Computed values

r²SCAN predicts that the (10-10) facet of Mn12Th2P7 (P-6) (remark: on the Mn2P side of (10−10), with the saddle 0.35 eV below the gas) has a ΔE‡_diss from NH3(g) (r²SCAN) of 0.00 eV.
GGA-PBEsol predicts that GeSi2O6 (C2/c) has a density of 2.89 g/cm³ and an energy above the lowest-energy combination of other phases of 47 meV atom⁻¹.
r²SCAN predicts that the (001) facet of Ir2Ta2Sr (I4/mmm) (remark: on (001), next to Ir) has a r2SCAN energy of CH4 fragments coadsorbed on neighboring sites of -1.11 eV.
HSEsol predicts that TiCa15Sr8Sb16 (Cm) has a formation energy of -1.14 eV per atom.
r²SCAN gives Sc2Ge (Pnma) an average energy of a set of vacancies of 1.51 eV.
GGA-PBEsol gives Sc4TiN5 (Immm) a magnetic moment of 0.00 μB per atom.
r²SCAN gives the (130) facet of Ni4LaSi (Cmmm) (no spin) a workfunction of 3.91 eV.
RPBE gives the (110) facet of antiperovskite SnCa3O an oxygen adsorption energy calculated with the RPBE functional of -1.45 eV.